Simulation summary

Calculations on neutral antisite Ge on the Si sublattice (Ge_Si) (site 3 of 7) in Si7C3Ge4 (space group Cm, No. 8) (42-atom cell, from the pure elements) with r2SCAN+SOC (remark: doubtful: it includes the strain energy of another functional's geometry) yield a formation energy of 0.36 eV. With DFT (PBEsol), we obtain for a (110)-oriented slab of cadmium(II) oxide (CdO) (about 11 Å thick, with Zn for the outermost Cd) a mean distance to the nearest neighbour of 2.095 Å, a height between the outermost atoms of 8.492 Å and a distance from a replaced site to the nearest atom of the rest of the film of 1.965 Å. Calculations on a (101)-oriented surface of ScHfAg4 (space group P4/mmm, No. 123) (13.0 Å film) with LDA (VWN) yield a density of states within about 0.2 eV of the Fermi level of 0.827 states/eV per atom. With hybrid DFT (HSE06), we obtain for Te incorporated on the Br sublattice (Te_Br) in BeCu2Br4 (space group I-42m, No. 121) (1 in 20) a calculated widest gap near the Fermi level of 2.205 eV, a calculated gap between filled and empty levels of 1.116 eV, a net spin moment of the cell of 1 μB and a largest spin moment on one atom of 0.294 μB. Calculations on AlIn2N2Sb (space group Cm, No. 8) with DFT (PBEsol) yield a bulk modulus of 95 GPa. With SOGGA, we obtain for the (100) surface of TiSiSb (space group P4/nmm) (9.0 Å film) (remark: doubtful: it includes the strain energy of another functional's geometry) a surface energy of 1.78 J/m2. Calculations on ScU3Re8 (space group P3m1, No. 156) with DFT (PBEsol) yield a density of 17.82 g/cm³, a mean distance to the nearest neighbour of 2.696 Å, a lattice constant a of 5.373 Å, a lattice constant c of 8.383 Å, a mean distance from U to its nearest neighbour of 2.815 Å and a mean distance from Sc to its nearest neighbour of 3.031 Å. Calculations on Ni incorporated on the Co sublattice (Ni_Co) (next to 10 Co and 2 Nb) in NbCo5 (space group C2/c, No. 15) (1 in 30) with DFT (PBEsol) yield a lattice constant a of 7.596 Å, a lattice constant b of 4.382 Å, a lattice constant c of 8.564 Å, a mean distance from the doped site to its 12 nearest neighbours of 2.532 Å and a change in volume per atom of 0.030 %. Calculations on a (001)-oriented surface of SrCa3Rh (space group P-1, No. 2) (14.1 Å film) with DFT (r2SCAN) yield a work function of 2.62 eV. With HISS+SOC, we obtain for a (110)-oriented surface of MgHfZrZn (space group P4mm, No. 99) (6.5 Å film) a density of states within about 0.2 eV of the Fermi level of 0.768 states/eV per atom. With DFT (r2SCAN), we obtain for a (100)-oriented surface of Zn2Ge3O8 (space group C2/m, No. 12) (4.8 Å film) a surface energy of 0.63 J/m2. Calculations on Ra2ZrO4 (space group I4/mmm, No. 139) with DFT (PBEsol) (remark: doubtful) yield a mean electron effective mass of 0.54 m_e. With DFT (PBEsol), we obtain for a (110) film of TiMnIrZn (about 8 Å thick, with Hf for the outermost Ti) a mean distance to the nearest neighbour of 2.553 Å, a height between the outermost atoms of 7.373 Å and a distance from a replaced site to the nearest atom of the rest of the film of 2.596 Å. Calculations on S incorporated on the N sublattice (S_N) (next to 1 Nb, 1 Ta and 4 Ti) in Ti2TaNbN4 (space group I4/mmm, No. 139) (1 in 20) with DFT (r2SCAN) yield a lattice constant a of 4.366 Å, a lattice constant c of 8.741 Å, a mean distance from the doped site to its 6 nearest neighbours of 2.424 Å and a change in volume per atom of 2.807 %. Calculations on a (100)-oriented surface of YPd7Si2 (space group I4/mmm, No. 139) (6.0 Å film) with SevenNet-l3i5 (machine-learned potential) yield a surface energy of 1.31 J/m2. With DFT (PBEsol), we obtain for neutral O at an interstitial site (O_i) in ScHfPt (space group Pnma, No. 62) (24-atom cell, from the pure elements) a formation energy of -3.65 eV. Calculations on neutral antisite Ni on the Cu sublattice (Ni_Cu) in Mg2NiCu3 (space group R-3m, No. 166) (24-atom cell, from the pure elements) with hybrid DFT (HSE06) (remark: doubtful: it includes the strain energy of another functional's geometry) yield a formation energy of 0.08 eV. Calculations on a neutral missing P atom (v_P) (site 2 of 2) in Ga5N2P2Sb (space group Cm, No. 8) (30-atom cell, from the pure elements) with DFT (PBEsol) yield a formation energy of 2.20 eV. Calculations on a (001)-oriented surface of TiVO4 (space group C2/m, No. 12) (12.3 Å film) with PET-OMat-S (machine-learned potential) yield a surface energy of 0.66 J/m2. With r2SCAN+rVV10, we obtain for PtNi2Te3Se3 (space group R3, No. 146) a volume of 21.0 Å³/atom. With DFT (PBEsol), we obtain for a (010)-oriented slab of InAuZrTe3 (about 8 Å thick (on the ordered crystal's own axes), with Ag for the outermost In) a work function of 4.28 eV. Calculations on a (110)-oriented surface of Pd8Cu (space group I4/mmm, No. 139) (17.3 Å film) with DFT (r2SCAN) yield a work function of 5.07 eV. With r2SCAN+SOC, we obtain for a (11-20)-oriented surface of Zr4C2SbS (space group P-6m2, No. 187) (8.5 Å film) a work function of 3.60 eV. Calculations on S incorporated on the O sublattice (S_O) (5-fold site) in orthorhombic strontium tin oxide (space group Pnma, No. 62) (4.17% S) with DFT (r2SCAN) yield a calculated widest gap near the Fermi level of 2.217 eV and a calculated gap between filled and empty levels of 2.217 eV. Measurements on SrSnO3 (Pnma) find an optical gap of 3.88 eV (298 K, direct allowed transition, undoped, UV-visible absorption). With r2SCAN+rVV10, we obtain for V4Mo2MnFe (space group Pmm2, No. 25) a formation energy of -0.07 eV/atom. With hybrid DFT (HSE06), we obtain for a (100)-oriented surface of Pb4SnSe5 (space group C2/m, No. 12) (6.2 Å film) a mean distance to the nearest neighbour of 2.799 Å, a distance between the film's outermost nuclei of 4.938 Å and a shortest distance between two atoms of 2.697 Å. With BEEF-vdW, we obtain for a (10-10)-oriented surface of ScRu3Sn2 (space group P-3m1, No. 164) (7.8 Å film) a density of states within about 0.2 eV of the Fermi level of 0.747 states/eV per atom. With r2SCAN+rVV10, we obtain for BaMnP2S8 (space group P-3) a largest spin moment on one atom of 3.119 μB. Calculations on a (11-20)-oriented surface of Be6NiZn (space group R-3m, No. 166) (5.5 Å film) with DFT (PBEsol) yield a work function of 5.05 eV. Calculations on Zr2Se (space group P63/mmc, No. 194) with DFT-LDA yield a density of states within about 0.2 eV of the Fermi level of 0.545 states/eV per atom. With WC, we obtain for a neutral native vanadium interstitial in BaInVF6 (space group P3m1, No. 156) (27-atom cell, from the pure elements) (remark: doubtful: it includes the strain energy of another functional's geometry) a formation energy of 1.47 eV. Calculations on YNbIr2Sb2 (space group Pmn21, No. 31) with DFT (r2SCAN) yield a formation energy of -0.90 eV/atom.